Simulation summary

At the r2SCAN level, an O atom (of a hydroxyl; neighbours Zn at 2.02 Å (which has 4 O), Zn at 2.12 Å (4 O), In at 2.15 Å (5 O); H at 0.978 Å; 0.98 Å from the defect) at interstitial H (charge +1; as a hydroxyl; nearest metals Zn at 2.3 Å, Zn at 2.4 Å, In at 2.6 Å, Zn at 2.7 Å and Ga at 2.9 Å) in low-density non-crystalline InGaZnO4 (mass density 4.75 g/cm³) (remark: such values missed their lab check; a learned potential made the glass) shows a ¹⁷O quadrupole coupling constant (C_Q) of -5.67 MHz and a η_Q of 0.68.

At the LAK on r²SCAN geometries level, an O atom (bonded to 4 Zn; 2.77 Å from the defect) at interstitial H (charge -1; as H on metal; nearest metals Zn at 1.8 Å, In at 1.9 Å, Zn at 3.0 Å, Zn at 3.1 Å and In at 3.2 Å) in amorphous indium gallium zinc oxide with an atomic ratio of In:Ga:Zn = 4:2:3 (remark: such values missed their lab check; a learned potential made the glass; usually not the lowest form at this charge) shows a ¹⁷O quadrupole coupling constant (C_Q) of 2.48 MHz.